DFT-HSE06 gives FrKMnF5 (Pmmm) (shear strain of +5.4% between the [001] and [100] directions) (remark: doubtful) a hole effective mass (harmonic mean over directions) of 2.596 m0. DFT-PBEsol predicts that Pb3Cd3SSe5 (P3m1) has a hole effective mass (harmonic mean over directions) of 0.955 m0. HSE06+D3(BJ) gives C22H15I2O6P (P1) (remark: doubtful) a hole effective mass (harmonic mean over directions) of 2.046 m0. Measurements on unstrained TiO2 (anatase, I41/amd) find a hole mass of 0.8 m_e (298 K). vdW-DF-cx predicts that anatase titanium dioxide (shear strain of +1.5% between the [001] and [110] directions) (remark: doubtful) has a hole effective mass (harmonic mean over directions) of 1.415 m0. DFT-PBEsol predicts that BiPb2TaO6 (I4/m) has a hole effective mass (harmonic mean over directions) of 0.445 m0. optB88-vdW predicts that wurtzite lithium bromide (under 1.5 GPa) has a hole effective mass (harmonic mean over directions) of 1.051 m0. SG4 gives Na2AgTlF6 (R3) (under 7.5 GPa) (remark: doubtful) a hole effective mass (harmonic mean over directions) of 8.722 m0. DFT-PBEsol predicts that SrGeF (R-3m) (shear strain of +2.25% between the [1-100] and [11-20] directions) has a hole effective mass (harmonic mean over directions) of 0.915 m0, a strain energy Es of 0.962 meV per atom and a shear stress τ of 0.799 GPa. DFT-r2SCAN predicts that K2NiF4-type Ca2SiO4 (I4/mmm) (at 8 GPa) has a hole effective mass (harmonic mean over directions) of 1.056 m0. PBEsol+D3 predicts that InGaS3 (Cmc21) (ε_biax = +2.4% in the (010) plane, all other strains zero) has a hole effective mass (harmonic mean over directions) of 0.848 m0. r2SCAN+D3(BJ) predicts that carbon disulfide (Cmce) (under 3 GPa) (remark: doubtful) has a hole effective mass (harmonic mean over directions) of 0.804 m0. DFT-r2SCAN gives 1T-hafnium disulfide a hole effective mass (harmonic mean over directions) of 0.776 m0. N12 predicts that Rb2CaMgSb2 (Ima2) (remark: doubtful) has a hole effective mass (harmonic mean over directions) of 1.392 m0. DFT-PBEsol gives K7Au5Sb4O16 (P2) (cell parameters taken from K7Ag5Sb4O16) a hole effective mass (harmonic mean over directions) of 2.284 m0. GLLB-SC gives sulfur (P21/c) a hole effective mass (harmonic mean over directions) of 1.776 m0. DFT-PBEsol predicts that Cd2Hg2Zn4SeS7 (Pm) (shear strain of +4.5% between the [010] and [001] directions) has a hole effective mass (harmonic mean over directions) of 0.250 m0, a strain energy Es of 2.437 meV per atom and a shear stress τ of 0.768 GPa.